We ran r²SCAN on Mn4N12P6S [#217] and found that its Mn phonon band center is 189 cm^-1, its P phonon band center is 583 cm^-1, its N phonon band center is 660 cm^-1 and its S phonon band center is 250 cm^-1.